{"formula": "Ag5PS4Cl2", "sg": "Amm2", "case": "+1.6% biaxial strain in the (010) plane, other dimensions held", "xc": "GLLB-SC", "hole mass (harmonic mean over directions) [m_e]": 1.376}
{"formula": "GaInAsSb", "sg": "P3m1", "xc": "PET-OMAD-S (machine-learned potential)", "shear modulus (Hill average) [GPa]": 25.06, "Young's modulus (Hill average) [GPa]": 64.54, "elastic constant C11 [GPa]": 85.83, "elastic constant C12 [GPa]": 37.63, "elastic constant C13 [GPa]": 26.17, "elastic constant C33 [GPa]": 104.1}
{"formula": "NbWC", "sg": "P3m1", "xc": "PBEsol", "volume [Å³ per atom]": 13.0}
{"formula": "GaAl2BN4", "sg": "P3m1", "xc": "PBE", "hole mass (harmonic mean over directions) [m_e]": 0.662}